[ωB97X-D3(BJ)] intermediate of the gas-phase protolysis TaI5 + HN(CH3)2 → Ta(N(CH3)2)I4 + HI, singlet electronic state, H still bonded to N and Ta newly bonded to N, no other reacting bonds present: distance between the H and I atoms that become bonded in the reaction = 2.19 Å, Mayer bond order of the new H–I bond made by the reaction = 0.51
[r2SCAN+rVV10] α-cristobalite SiO2(101) slab bearing 4.9 single silanols (≡Si-OH) per square nanometer of surface, band of the O-H stretch of weakly hydrogen-bonded OH bonded to Si (one mode per cell) at the reacting site before the step O-MoCl4* + H2S → O-MoCl3(SH)* + HCl (earlier: MoCl5 binds at O-H and loses Cl as HCl), simulation cell of 1.6 nm² (remark: such values missed their lab check in r2SCAN+rVV10): ω_harm = 3695 cm^-1, harmonic wavenumber ν̃ of the deuterated analogue (D instead of H) = 2691 cm^-1
[PBEsol ΔSCF on r2SCAN+rVV10 geometries] amorphous HfO2 with 6.7 F per nm², surface Hf atom (bonded to 6 O, and to F of the adsorbate; 3.8 Å below the adsorbate-free surface's top heavy atom; one of 2 alike) beside reacted NF3 (split into NO (with O from the slab, with no bond to the surface) and 3 × F (on Hf)), coverage 0.84 per nm² (remark: its lab check passed, but had no case like this; one small patch, and a learned potential made the glass; the surface is metastable, as it has a lower form; its calibration, in a metal, may not carry over; other products may be lower; less sure for a transition metal in a compound): binding energy Eb of the hafnium 4f7/2 level with respect to the vacuum level of the surface without adsorbates (calibrated to one measured line) = 22.10 eV
[B3LYP-D4/C-PCM] first intermediate in the cleavage of the Ge–O bond of the GeO2 cluster model Ge(OGeH3)(OH)2-OGeH3 by HF2⁻ in water, 3 further explicit waters, etchant at 1 mol/L, associative path; at this point: adduct: Ge–O(leaving group) distance = 1.883 Å, Ge–F distance to the incoming group = 1.892 Å, angle between the newly bound group and the leaving group at the reaction center = 178 deg